Calculated properties

r2SCAN+D4 run on ZrSb3 [P2_1/m, monoclinic] finished: computed Eg = 0.00 eV
r2SCAN run on Sc6Ta3C8Br [P6_3/mmc, hexagonal] finished: formation energy from the elements = -0.87 eV per atom
r2SCAN run on Hf4TlGaPbN2 [P3m1, trigonal] finished: volume = 17.8 Å³ per atom
r2SCAN run on Ti2Co2SnTe [I-42d, tetragonal], (1 1 2) facet, without spin polarization (remark: may be polar) finished: surface energy γ = 1.81 J m⁻²
LDA run on YPb2Ge [Cmcm, orthorhombic] finished: magnetic moment = 0.00 μ_B/atom
r2SCAN run on Ti8CdB14Sb [Pmn2_1, orthorhombic] finished: degree of elongation of the equilibrium particle shape = 1.05, Wulff shape flatness = 6.33, proportion of the equilibrium particle surface occupied by the dominant facet type = 75 %, average surface energy γ_avg of the Wulff particle = 1.09 J m⁻², formation energy of a 5-nanometer particle = -0.848 eV per atom, equilibrium morphology sphericity = 0.55
HSE06+D3 run on PbF3 [P2_1/m, monoclinic] finished: computed Eg = 3.39 eV
MS2 run on LuIn3 [Pm-3m, cubic] finished: magnetic moment = 0.00 μ_B/atom
LDA run on Mg2As2O7 [P2_1/c, monoclinic] finished: magnetic moment = 0.00 μ_B/atom
r2SCAN run on Cu2Au3 [P4132] finished: volume = 15.2 Å³ per atom
r2SCAN run on Ru3Rh [C2/m, monoclinic] finished: ρ_calc = 12.45 g/cc, energy above the lowest-energy combination of other phases = -1 meV/atom, cohesive energy = 6.08 eV per atom, density of states at the Fermi level = 0.80 per eV per atom
r2SCAN run on Hf2Al [P6_3/mmc, hexagonal] finished: formation energy from the elements = -0.31 eV per atom
r2SCAN run on Rb4InHf2ZrSbO12 [P3m1, trigonal] finished: volume = 14.3 Å³ per atom
r2SCAN+rVV10 run on BaLa2PdPt2 [Cmcm] finished: ρ_calc = 9.53 g/cc, energy above the lowest-energy combination of other phases = 11 meV/atom, cohesive energy = 5.56 eV per atom, density of states at the Fermi level = 0.60 per eV per atom
the study of doping limits (r2SCAN+rVV10, against HSE06's band edges) run on Mg2GeSe4 [I-4, tetragonal] finished: p-type pinning level E_pin − E_VBM = 0.68 eV, E_CBM − E_pin for n-type doping = 0.33 eV, min(n-type doping limit below CBM, p-type doping limit above VBM) = 0.33 eV
r2SCAN+rVV10 run on LiBiO3 [R-3] finished: shear modulus of elasticity = 26 GPa, tensile modulus = 69 GPa
HSE06 run on Cu16Cd7PdSi8Te8S24 [Cm] finished: formation energy from the elements = -0.52 eV per atom
r2SCAN run on CaIn2O4 [Fd-3m], (100) surface (remark: may be polar) finished: surface energy γ = 1.61 J m⁻²
r2SCAN run on NaHf4GaPb2N2 [P6_3/mmc, hexagonal] finished: formation energy from the elements = -0.91 eV per atom
the study of a defect (r2SCAN+rVV10, against HSE06's band edges) run on Ag2HgSnSeS3 [Cm, monoclinic], H interstitial defect finished: defect formation energy at mid-gap under the most favorable growth conditions = 0.79 eV
r2SCAN run on MgCo3B2 [P6/mmm], (11-20) surface, no spin finished: E_vac − EF = 4.18 eV
r2SCAN run on LiCaAlN2 [P21/c] finished: r2SCAN high-frequency relative permittivity = 4.81
r2SCANh run on La10Mg5Ga2Ge3O29 [P1, triclinic] finished: ρ_calc = 6.59 g/cc, energy above the lowest-energy combination of other phases = 34 meV/atom
r2SCAN run on Be3B7N7Te3 [P-3, trigonal] finished: volume = 13.8 Å³ per atom